1. SmTe2Tl (R-3m, #166): r2SCAN+rVV10 mean atomic volume 35.3 Å³ per atom
2. Mn2O6ScTa (R3, #146): r2SCAN+U mean atomic volume 11.6 Å³ per atom
3. RbLi2ScF6 (R-3c): r²SCAN mean atomic volume 15.4 Å³ per atom
4. Cd3Cs2Pt4 (Ibam, #72): r²SCAN mean atomic volume 27.5 Å³ per atom